DFT results

- orthorhombic CuBTe2 (Pna2_1): r2SCAN+rVV10 magnetic moment 0.00 Bohr magnetons per atom
- orthorhombic Tc2Mo4K3Sb3Se3 (Amm2): r2SCAN+rVV10 magnetic moment 0.00 Bohr magnetons per atom
- orthorhombic Pt4La3 (Immm): DFT-r2SCAN magnetic moment 0.00 Bohr magnetons per atom
- Ga2Mo3O12 (R-3): DFT-r2SCAN magnetic moment 0.00 Bohr magnetons per atom
- YAlO3 (Pbcm): r2SCANh magnetic moment 0.00 Bohr magnetons per atom
- Hf2In2N (P63/mmc): DFT-r2SCAN magnetic moment 0.00 Bohr magnetons per atom
- triclinic Ag3NaGe2O6 (P1): DFT-r2SCAN magnetic moment 0.00 Bohr magnetons per atom
- hexagonal CoTc3 (P6_3/mmc): OFR2 magnetic moment 0.00 Bohr magnetons per atom